First-principles data

We ran r²SCAN with HSE06 band edges on the C$_{\mathrm{P}}$ defect in ZnSrPF [P4/nmm, no. 129] (growth conditions giving the lowest defect formation energy) (remark: further charges may be stable) and found that its formation energy at the VBM for charge state 0 is 2.88 eV and its formation energy at the VBM for charge state -1 is 3.48 eV.
We ran r²SCAN with HSE06 band edges on the Va$_{\mathrm{Br}}$ defect in K$_{3}$B$_{6}$O$_{10}$Br [R3m, no. 160] and found that its zero-phonon line energy E$_{ZPL}$ for capture of a hole by the defect with charge 0 is 4.61 eV, its relaxation energy E$_{rel}$ (hole capture, initial charge 0) is 0.64 eV, its average vibrational quantum for hole capture by a center of charge 0 is 52 meV, its lower bound on the Huang–Rhys factor S for hole capture in charge state 0 is 12.3, its crossing-point barrier for nonradiative multiphonon hole capture by the center in charge state 0 is 6.13 eV and its luminescence band maximum for radiative capture of a hole by the defect with charge 0 is 3.97 eV.
We ran DFT (r2SCAN) on the Al$_{\mathrm{Y}}$–Zr$_{\mathrm{Y}}$ center in cubic Y$_{2}$O$_{3}$ and found that its E(2+/+) - E$_{VBM}$ is 0.04 eV, its E(+/0) - E$_{VBM}$ is 4.26 eV and its E(0/-) - E$_{VBM}$ is 4.54 eV.
We ran DFT (r2SCAN) on Mg on Hf's site next to Sc on Hf's site in HfZrO4 [Pc] (an ordered alloy) (remark: the host may rearrange around Mg_Hf–Sc_Hf(+2); the host may rearrange around Mg_Hf–Sc_Hf(+1)) and found that its E(2+/+) - E$_{VBM}$ is -0.16 eV.
When the Dy$_{\mathrm{Cd}}$ defect in CdErCsTe$_{3}$ [Cmcm, no. 63] is calculated with r²SCAN+rVV10 with HSE06 band edges (remark: further charges may be stable), the number of unpaired electrons outside 4f shells in charge state +1 is 0.00 and the number of unpaired electrons outside 4f shells in charge state 0 is 1.
When the Al$_{\mathrm{Zn}}$ defect in Zn$_{5}$Se$_{4}$S [R3m, no. 160] (Wyckoff position 3a (0, 0, 0.2)) is calculated with r²SCAN with HSE06 band edges, the E(+/0) - E$_{VBM}$ is 2.43 eV and the E$_{CBM}$ - E(+/0) is 0.02 eV.
We ran r²SCAN+rVV10 on the (210) facet of GaIn$_{3}$Sb$_{4}$ [P-43m, no. 215] (top layer Sb, then 2 In, from the bulk band edges) and found that its CBM depth below vacuum is 4.22 eV.
When the Va$_{\mathrm{O}}$ defect in Lu$_{2}$O$_{4}$ [C2/m, no. 12] (Wyckoff position 4i (0.4, 0, 0.55), chemical potentials set by the decomposition products) is calculated with r²SCAN with HSE06 band edges, the formation energy at the VBM for charge state 0 is 0.78 eV, the formation energy at the VBM for charge state -1 is 3.55 eV, the formation energy at the VBM for charge state -2 is 6.63 eV, the formation energy at the VBM for charge state -3 is 9.98 eV and the formation energy at the VBM for charge state -4 is 13.65 eV.
When the (01-12) facet of ilmenite TiNiO$_{3}$ [R-3, no. 148] (top layer O, then O and NiTi) is calculated with r²SCAN+U, the E − E$_{VBM}$ of occupied surface states is 0.28 eV and the scalar surface stress ½ Tr f (positive if tensile) is 0.0 N/m.
We ran hybrid DFT (HSE06) on a chemically disordered alloy of Sr$_{3}$Si$_{0.5}$Ge$_{0.5}$O [Pnma, no. 62] and found that its computed band gap with SOC is 0.67 eV and its computed bowing constant of the band gap is 0.06 eV.
We ran DFT (r2SCAN) on the (111) facet of Heusler SnPd$_{2}$Ho (top layer a half layer of Ho, then Pd) and found that its workfunction is 2.77 eV.
When the (100) surface of Ca2Fe(PO4)2·4H2O [P-1] (ending in O over H) is calculated with r²SCAN+U, the unoccupied surface-state depth (E$_{c}$ − E$_{ss}$) is 0.12 eV and the scalar surface stress ½ Tr f (positive if tensile) is 0.9 N/m.
When the Co$_{\mathrm{i}}$ defect in t-ZrO$_{2}$ (growth conditions giving the lowest defect formation energy) is calculated with r²SCAN with HSE06 band edges (remark: further charges may be stable), the formation energy at the VBM for charge state +4 is -7.42 eV, the formation energy at the VBM for charge state +3 is -6.15 eV, the formation energy at the VBM for charge state +2 is -3.56 eV, the formation energy at the VBM for charge state +1 is -0.48 eV, the formation energy at the VBM for charge state 0 is 4.43 eV and the formation energy at the VBM for charge state -1 is 9.60 eV.
We ran r²SCAN+rVV10 on MnF5 [Pnma] and found that its formation energy relative to the convex hull is 22 meV/atom, its cohesive energy (E$_{coh}$) is 3.48 eV per atom and its density is 3.21 g/cm^3.
When the (10-11) facet of GaPtO$_{2}$ [R-3m, no. 166] (top layer a half layer of Pt, then O) is calculated with DFT (r2SCAN), the out-of-plane displacement of outer platinum atoms (positive away from the slab centre) is -0.54 Å.
When the (110) facet of α-V$_{2}$Zn$_{3}$O$_{8}$ (top layer O, then a half layer of O and ZnVO, from the bulk band edges) is calculated with DFT (r2SCAN), the E$_{vac}$ − E$_{VBM}$ is 8.02 eV.
We ran DFT (r2SCAN) on the (010) facet of PtBi$_{3}$O$_{7}$ [C222$_{1}$, no. 20] (top layer a half layer of O, then 2 Bi, a half layer of O and 4 O) and found that its out-of-plane displacement of outer oxygen atoms (positive away from the slab centre) is -0.46 Å.
When the Bi$_{\mathrm{Pb}}$ defect in PbB$_{4}$O$_{7}$ [Pmn2$_{1}$, no. 31] (growth conditions giving the lowest defect formation energy) is calculated with r²SCAN with HSE06 band edges (remark: further charges may be stable), the formation energy ΔE$_{f}$ with the Fermi level at the center of the bandgap is 0.37 eV.
When the (011) facet of AlGa$_{3}$N$_{4}$ [Pm, no. 6] (top layer Ga$_{2}$N$_{2}$, then GaAlN$_{2}$, from the bulk band edges) is calculated with hybrid DFT (HSE06), the CBM depth below vacuum is 2.70 eV.
We ran DFT (r2SCAN) on the (010) facet of Cr$_{5}$KS$_{8}$ [C2/m, no. 12] (top layer Cr5KS8, then Cr5KS8) and found that its surface formation energy is 1.03 J/m2.
We ran r²SCAN+U on a pair of Ba_La and La_Ba antisite defects in Ti$_{3}$LaBa$_{2}$O$_{9}$ [Cmmm, no. 65] (charge: 0) and found that its energy required to interchange two atoms on nearby lattice sites is 0.13 eV.
When Va$_{\mathrm{O}}$ migration in CaFe2O4-type La$_{2}$BaO$_{4}$ (ion charge: -2, path: the easiest that leads in all three directions) is calculated with r²SCAN on a learned potential's paths, the energy barrier for 3D migration is 0.99 eV.
We ran hybrid DFT (HSE06) on the (001) surface of Ba4B2ON4 [Cmce] (ending in Ba over 2 N, from the bulk band edges) and found that its E$_{vac}$ − E$_{VBM}$ is 3.96 eV.
When the (201) surface of Mg4ZnO5 [C2/m] (ending in half a plane of Zn over O, from the bulk band edges) is calculated with hybrid DFT (HSE06), the CBM depth below vacuum is 0.59 eV.
We ran DFT (r2SCAN) on the (100) facet of Cd$_{2}$Si$_{2}$As$_{3}$P [C2, no. 5] (top layer a half layer of As, then CdSi, from the bulk band edges) and found that its CBM depth below vacuum is 4.05 eV.
We ran DFT (r2SCAN) on the Va$_{\mathrm{Y}}^{0}$ defect in SnPdY [Pnma, no. 62] (Y-rich conditions) and found that its E$_{form}$ is 3.39 eV.
We ran DFT (r2SCAN) on the (112) facet of SrCu$_{2}$B$_{2}$O$_{6}$ [I4/mcm, no. 140] (top layer O (out of 3 O), then B, 2 O, Cu, 2 O (out of 3 O) and Sr$_{2}$Cu$_{2}$B$_{2}$O$_{2}$) and found that its site-projected magnetic moment of the outermost Cu atoms is 0.04 μB.
We ran r²SCAN+rVV10 on the (001) facet of GaY$_{3}$S [Cmcm, no. 63] (top layer a half layer of YGa, then Y) and found that its scalar surface stress ½ Tr f (positive if tensile) is 0.4 N/m.
When the (100) surface of gamma-Si3N4 [Fd-3m] (ending in half a plane of Si over Si2N4) is calculated with DFT (r2SCAN), the surface formation energy is 3.09 J/m2. In the lab, Si3N4 (phase not stated) shows a mean surface energy of 1.8 J/m² (clean powder surface).
We ran hybrid DFT (HSE06) on S on In's site in In2Se2S [I41md] (remark: From another starting structure this defect rearranged the whole cell, so a lower form exists, its energies are upper limits, and its levels may be wrong) and found that its E(+/0) - E$_{VBM}$ is 0.66 eV, its E$_{CBM}$ - E(+/0) is 1.69 eV, its E(0/-) - E$_{VBM}$ is 1.01 eV and its E$_{CBM}$ - E(0/-) is 1.34 eV.
We ran r²SCAN+rVV10 on a chemically disordered alloy of W$_{0.95}$Hf$_{0.05}$Se$_{2}$ [P6$_{3}$/mmc, no. 194] and found that its V/N is 20.8 Å^3/atom.
We ran hybrid DFT (HSE06) on the Mg$_{\mathrm{Hf}}$–Y$_{\mathrm{Hf}}$ center in ferroelectric orthorhombic HfO$_{2}$ (remark: the host may rearrange around Mg_Hf(0)) and found that its association energy for (Mg$_{\mathrm{Hf}}$–Y$_{\mathrm{Hf}}$)$^{-}$ from Mg$_{\mathrm{Hf}}^{0}$ + Y$_{\mathrm{Hf}}^{-}$ (positive = bound) is 0.73 eV.